Crystal	Method	Result
BMe(SC(C)(C)C)(SC(C)C), 150 °C	B3LYP-D3(BJ) saddle energies with OrbMol vibrations in transition-state theory and a hole-coating simulation	log10 of the exposure that coats the hole, in Pa·s 9.63; log10 of the slower surface's coated share -0.04
BCl3, 150 °C	B3LYP-D3(BJ) saddle energies with OrbMol vibrations in transition-state theory and a hole-coating simulation	log10 of the exposure that coats the hole, in Pa·s 1.44; log10 of the slower surface's coated share -3.80
SiMe3(N(CC(C)(F)F)C(C)C(F)(F)F), 300 °C	B3LYP-D3(BJ) saddle energies with OrbMol vibrations in transition-state theory and a hole-coating simulation	log10 of the exposure that coats the hole, in Pa·s 9.86; log10 of the slower surface's coated share -8.38
SiHMe2(OiPr), 250 °C	B3LYP-D3(BJ) saddle energies with OrbMol vibrations in transition-state theory and a hole-coating simulation	log10 of the exposure that coats the hole, in Pa·s 10.4; log10 of the slower surface's coated share -3.95
dimethoxydimethylgermane at 430 °C	B3LYP-D3(BJ) saddle energies with OrbMol vibrations in transition-state theory and a hole-coating simulation	log10 of the exposure that coats the hole, in Pa·s 5.29; log10 of the slower surface's coated share -1.44
GeH2Me(OMe), 250 °C	B3LYP-D3(BJ) saddle energies with OrbMol vibrations in transition-state theory and a hole-coating simulation	log10 of the exposure that coats the hole, in Pa·s 8.16
GeHF2(NEt2), 450 °C	B3LYP-D3(BJ) saddle energies with OrbMol vibrations in transition-state theory and a hole-coating simulation	log10 of the exposure that coats the hole, in Pa·s 2.23
Ge(iPr)Cl2(NHEt), 200 °C	B3LYP-D3(BJ) saddle energies with OrbMol vibrations in transition-state theory and a hole-coating simulation	log10 of the exposure that coats the hole, in Pa·s 2.97; log10 of the slower surface's coated share -0.39